## ZrPt2S2Se4 [Cm], sheet, 2 layers
r²SCAN+rVV10 results
calculated min. direct gap: 1.241 eV